{"compound": "reaction Co(Cp)* → Co* + (Cp)* on Si-terminated CoSi2(111) precovered with 16.1 Si per nm²", "system": "1.12 nm² cell", "method": "RPBE//rev-vdW-DF2", "remark": "this method puts whole depositions too far uphill", "ΔE_r (each adsorbed species calculated separately) [eV]": 1.24}
{"compound": "gas-phase reaction AsH2(NMe2) → AsH3 + MeN=CH2", "method": "PBE0-D3(BJ)", "remark": "not checked against measurements", "ΔrH(298 K) [kJ/mol]": 70.7, "ΔS_rxn at 298 K and 1 bar [J/(mol K)]": 151}
{"compound": "gas-phase reaction cyclo[CH2CHCHCH2CHCHCHCH] → cyclo[CH2CHCHCHCHCHCHCH] + H", "method": "a collision-limit estimate on ωB97M-V//PBE0-D3(BJ) with Lindemann falloff", "remark": "not checked against measurements", "common logarithm of an upper bound to k in s⁻¹ at 300 °C, N2 bath gas at 100 Pa": -11.8}
{"compound": "Co at the Σ7 (21-30)[0001] symmetric tilt grain boundary in hcp Ru", "system": "substituting for Ru, 1.64 solute atoms per nm²", "method": "LDA", "remark": "the functionals differ on the solute's moment", "magnetic moment at the Co solute site [μB]": 0.68}
{"compound": "MgO (magnesia)", "system": "beryllium on the magnesium site, neutral, Be relaxed off the site, 1e20 defects/cm³", "method": "r²SCAN + T-matrix and Boltzmann transport", "remark": "this method missed its lab check", "κ_L (300 K, boundary MFP 20 nm) [W/m-K]": 16.8, "κ_L (300 K, boundary MFP 100 nm) [W/m-K]": 26.3, "κ_L (300 K, boundary MFP 1000 nm) [W/m-K]": 35.4}
{"compound": "polar orthorhombic (Pca21) Hf0.5Zr0.5O2 with Y on 6.25% of the cation sites and compensating vacancies on 1.56% of the O sites", "system": "(111) film at 0% biaxial strain, one quasi-random Hf15Zr15Y2O63 cell", "method": "PBEsol", "remark": "not checked against measurements", "calculated E_g (counting any defect levels) [eV]": 3.39}
{"compound": "amorphous In-Ga-Zn oxide (In:Ga:Zn = 1:3:2)", "system": "Ga atom (bonded to 4 O at 1.79 to 1.87 Å), defect-free, quenched sample 2", "method": "HSE06 on r²SCAN geometries", "remark": "such values missed their lab check; a learned potential made the glass", "NQCC C_Q for Ga-71 [MHz]": 15.8}
{"compound": "interstitial Au in amorphous As2Se3", "system": "charge +1, mean over cells", "method": "r²SCAN", "remark": "a learned potential made the glass; the guest binds to a flaw of the glass in some cells", "Bader charge of gold (Au) at the beginning of the diffusion hop [e]": 0.03, "M_tot at the migration IS [μB]": 0, "d_NN(Au) in the initial state of migration [Å]": 2.45, "E_strain of the glass (initial state of migration) [eV]": 0.36}
{"compound": "hydroxylated m-ZrO2 (-111) surface, bridging OH density 4.5 nm⁻², following replacement of 3.0 OH nm⁻² by Cl", "system": "reaction OH(surface) + 1/2 Cl2(g) → Cl(surface) + 1/2 O2(g) + 1/2 H2(g), 1.33 nm² cell", "method": "rev-vdW-DF2//r²SCAN+rVV10", "remark": "not checked against measurements", "average ΔE of reaction over the coverage range from zero to the present coverage [eV]": 1.13}
{"compound": "aqueous Ga(OH)F(H2O)-OGa(OH)2(H2O) + OH⁻ reaction (Ga–O cleavage, Ga2O3 cluster model)", "system": "3 further explicit waters, etchant at 1 mol/L, hydrolysis", "method": "r²SCAN-D4/SMD//B3LYP-D4", "remark": "this method missed its lab check; includes the metal's uptake of water; the metal may hold too few waters; forms with a further bridge, which can be much lower, were left out", "ΔG_RC relative to isolated reactants (T = 25 °C) [kJ/mol]": -64.9, "Gibbs energy of activation Δ‡G from separated reactants (gallium–oxygen bond cleavage, T = 25 °C) [kJ/mol]": -44.3, "product-complex free energy at 25 °C, referenced to the free reactants [kJ/mol]": -54.0}
{"compound": "clean W(110)", "system": "(cyclopentadienyl)trimethoxohafnium adsorbed on a full inhibitor layer of bis(dimethylamino)dimethylsilane (bound by SiMe2(NMe2)2 → SiC4H12N* + C2H6N*; 1.3 per nm²), less one molecule per cell,, 1.48 nm² cell", "method": "r²SCAN+rVV10", "remark": "not checked against measurements", "energy change on adsorption of the intact molecule (negative if bound) [eV]": -2.82}
{"compound": "SnS monolayer (SnS structure type)", "system": "at -4% biaxial strain, in a form with no polar shift, on the polar form's lattice", "method": "LDA", "remark": "not checked against measurements; it has no polar well", "energy measured from that of the polar phase [meV per 4-atom cell]": 0.00}
{"compound": "atomic Ru adsorbed on Al-terminated RuAl(100) precovered with 7.4 Al per nm²", "system": "1.07 nm² cell", "method": "rev-vdW-DF2", "sum of net atomic Bader charges over the adsorbate [e]": -2.85, "work function change upon adsorption, ΔΦ [eV]": 0.05, "upper end of the adsorbate's harmonic vibrational spectrum [cm⁻¹]": 177}
{"compound": "TiCpCl3 adsorbed on Al-terminated Al3Ti(110)", "method": "r²SCAN+rVV10//rev-vdW-DF2", "remark": "the same calculation in rev-vdW-DF2 missed its lab check; may include the slab's own magnetism", "adsorption energy (negative values indicate binding) [eV]": -1.12, "E_form using solid Ti and CH4, HCl and H2 gases as references [eV]": 0.45}
{"compound": "oxygen vacancy with incorporated nitrogen near the interface between amorphous Al2O3 and the amorphous InGaZnO4 beneath it", "system": "1.4 Å into the amorphous Al2O3 from interface 2", "method": "r²SCAN", "remark": "one site in one model; shallow levels aren't counted; a charge that is stable in HSE06 wasn't tried in r2SCAN", "equilibrium trap charge state with E_F at E_v of a-InGaZnO4 [e]": 0.00, "stable charge state at the CBM of amorphous InGaZnO4 [e]": -1}
{"compound": "H2O adsorbed on the Mo(321) surface", "method": "detailed balance with unit sticking on rev-vdW-DF2", "remark": "this method missed its lab check on binding energies", "log10(k_des/s⁻¹) at 200 °C": 6.8, "log10(k_des/s⁻¹) at 300 °C": 8.2, "log10(k_des/s⁻¹) at 400 °C": 9.2}
{"compound": "amorphous In-Ga-Zn oxide (In:Ga:Zn = 3:1:1)", "system": "O atom (bonded to 1 In, 1 Ga and 2 Zn; 2.54 Å from the defect) at an O vacancy holding one H (charge +1; as H on metal; the missing O was bonded to 1 In and 3 Zn; nearest metals Zn at 2.0 Å, Zn at 2.1 Å, Zn at 2.4 Å, In at 2.5 Å and In at 3.0 Å)", "method": "LAK on r²SCAN geometries", "remark": "such values missed their lab check; a learned potential made the glass", "¹⁷O quadrupole coupling C_Q (eQV_zz/h) [MHz]": -2.89}
{"compound": "bare TiN(100)", "system": "(2,4-dimethylpentadienyl)(ethylcyclopentadienyl)ruthenium adsorbed on a full inhibitor layer of trimethoxy(propyl)silane (bound by Si(nPr)(OMe)3 → SiC5H13O2* + CH3O*; 1.7 per nm²), 1.78 nm² cell", "method": "optB88-vdW//r²SCAN+rVV10", "remark": "not checked against measurements; its electronic state is in doubt", "energy change on adsorption of the intact molecule (negative if bound) [eV]": -0.81}
{"compound": "monoclinic HfO2", "space_group": "P21/c", "system": "N on O's site, on the O site with 3 Hf neighbours at a mean 2.08 Å, net spin 1 μB at charge +4 and 0 μB at charge +3, in a metastable form at charge +4", "method": "r²SCAN", "remark": "it has rearranged away from the named sites; one charge is never the lowest (negative U); such energies were too low in their lab check", "E_em for electron capture at q = +4 (vertical, if radiative) [eV]": 2.87}
{"compound": "amorphous In-Ga-Zn oxide (In:Ga:Zn = 2:2:1)", "system": "O atom (bonded to 2 In and 1 Ga; 3.17 Å from the defect) at interstitial H (charge +1; as a hydroxyl; nearest metals Ga at 2.4 Å, Ga at 2.4 Å, In at 2.9 Å, In at 3.1 Å and Ga at 3.1 Å)", "method": "HSE06 on r²SCAN geometries", "remark": "such values missed their lab check; a learned potential made the glass", "¹⁷O quadrupole coupling C_Q (eQV_zz/h) [MHz]": -4.08}
{"compound": "amorphous In-Ga oxide (In:Ga = 3:1)", "system": "O atom (bonded to 4 In; 3.11 Å from the defect) at an O vacancy holding one H (charge +1; as H on metal; the missing O was bonded to 4 In; nearest metals In at 2.1 Å, In at 2.2 Å, In at 2.3 Å, In at 3.0 Å and Ga at 3.3 Å)", "method": "HSE06 on r²SCAN geometries", "remark": "such values missed their lab check; a learned potential made the glass", "¹⁷O quadrupole coupling C_Q (eQV_zz/h) [MHz]": 1.84}
{"compound": "elementary step CHCNCH* → CHCNC* + H* at the Al/Ir-terminated (110) surface of IrAl", "method": "r²SCAN+rVV10//rev-vdW-DF2", "remark": "not checked against measurements", "ΔE_r (each adsorbed species calculated separately) [eV]": -0.01}
{"compound": "gas-phase electron–SeBr4 collision process yielding the SeBr3⁺ fragment ion, a neutral Br atom and 2 free electrons", "method": "CCSD(T)//ωB97X-D3(BJ)", "remark": "not checked against measurements", "E_th (thermochemical, 0 K) [eV]": 9.04}
{"compound": "H interstitial in amorphous In-Zn-O (In:Zn = 5:1)", "system": "174-atom sample no. 2", "method": "HSE06", "remark": "a learned potential made the glass; the activation energy is too high, to judge by measurements", "long-range migration barrier from the lowest-energy site, charge state +1 [eV]": 1.16}
{"compound": "bare Al(111)", "system": "Mo atom (in ClMoO2; bonded to 2 O and Cl, and to Al of the surface) of the adsorbed product of the step MoO2Cl2 → MoO2Cl* + Cl*, coverage 0.91 per nm²", "method": "RPBE ΔSCF on r²SCAN+rVV10 geometries", "remark": "not checked against measurements; not fully relaxed in its magnetic state; the product may have lower forms; less sure for a transition metal in a compound", "E_B(Mo 3d5/2) + Φ(adsorbate-free surface) − E_B(Mo 3d5/2, Mo bonded to 2 O and 2 Cl in MoO2Cl2 gas) [eV]": -6.44}
{"compound": "missing Ir atom in the fcc Ir(331) surface", "system": "ideal cut", "method": "RPBE", "remark": "the same calculation in r2SCAN missed its lab check on pure metals' adatoms", "E_m (∥ [-110]) [eV]": 1.76, "total diffusion barrier along [-110] (formation energy plus migration barrier) [eV]": 2.48, "E_m (⊥ [-110]) [eV]": 2.01, "defect formation energy plus migration barrier across [-110] [eV]": 2.73}
{"compound": "NaCl", "space_group": "Fm-3m", "system": "cleavage on the (111) plane, with a stepped cut in a cell of 7.92 × 7.92 Å at 60°", "method": "r²SCAN", "remark": "not checked against measurements; may depend on the slab's thickness", "relaxed cleavage energy (sum over both faces, most stable structure found in r2SCAN) [J m-2]": 0.908}
{"compound": "gas-phase reaction SiH2(NHtBu)2 → SiH(NHtBu) + tBuNH2", "method": "ωB97M(2)//PBE0-D3(BJ)", "remark": "not checked against measurements", "ΔrH(298 K) [kJ/mol]": 207.6}
{"compound": "single Li atom on free-standing ML 1H-MoSe2 with a pair of nearest-neighbour vacant Se columns", "system": "where it lands, in a periodic sheet of 77 atoms", "method": "HSE06+rVV10 on r²SCAN+rVV10 geometries", "highest occupied molecular orbital (HOMO) energy with respect to the vacuum on the atom's side of the sheet [eV]": -5.51, "LUMO energy relative to the vacuum level on the atom's side [eV]": -5.05}
{"compound": "elementary step CH3CO* → CH3C* + O* at the Ni/Si-terminated (111) surface of NiSi", "method": "RPBE//rev-vdW-DF2", "remark": "not checked against measurements", "ΔE_r (each adsorbed species calculated separately) [eV]": -0.65}
{"compound": "amorphous Zr2Al2O7", "system": "reaction Al-O + HF → Al-F + H-O of one molecule with one Al-O bond, at one 1.85 Å bond picked as typical, with the attacked Al bonded to 6 O, and the leaving O to 2 Al and 1 Zr at angles of 111° and 114° to the bond, in the product", "method": "r²SCAN+rVV10", "remark": "a learned potential made the glass; other bonds change too; the molecule falls apart with no barrier; the attacked bond doesn't fully break", "d(Al–O) between the attacked and leaving atoms [Å]": 1.94, "d(Al–F) between the attacked atom and the F from the molecule [Å]": 1.86, "internuclear distance r from the transferred H to the F of the attacking molecule [Å]": 2.29, "interatomic distance between the departing O and the migrating H [Å]": 1.01}
{"compound": "gas-phase reaction AlH2(hmds) → AlH2 + hmds", "system": "hmds: bis(trimethylsilyl)amido", "method": "a collision-limit estimate on ωB97M(2)//PBE0-D3(BJ)", "remark": "not checked against measurements", "maximum possible log10 k∞ at 200 °C, k∞ in s⁻¹": -32.6, "maximum possible log10 k∞ at 300 °C, k∞ in s⁻¹": -23.5, "maximum possible log10 k∞ at 400 °C, k∞ in s⁻¹": -17.2}